Ba2AlBiO6 in Fm-3m; MS2 (remark: doubtful: the gap is so narrow that the bands may be inverted); average electron effective mass 0.12 m₀
Sr2ScNbO6 in P4/mcc; r²SCAN; V/N 13.2 Å³ per atom
Cd3HgZn3S7 in R3m; GGA-PBEsol; E_f -0.61 eV per atom
Ni2Au in P-3m1, on the lattice of Rh2Au; r²SCAN; mean NN distance 2.565 Å; ⟨dNN⟩ (Ni site, 12-fold coordination) 2.734 Å
Mg4RhAu in Cmmm; r²SCAN; cell parameter a 4.602 Å; lattice parameter b 10.04 Å; cell length c 4.591 Å; density 6.213 g/cm^3; mean NN distance 2.729 Å
NbNi2 in Fd-3m; revTPSS; D(E) averaged from about 0.2 eV below to about 0.2 eV above EF 1.699 states/eV per atom
C9H7N5 in P-1, at 4.5 GPa; GGA-PBEsol; calculated Eg 3.41 eV
Ba3Sb2P in P-62m; GGA-PBEsol; V/N 38.0 Å³ per atom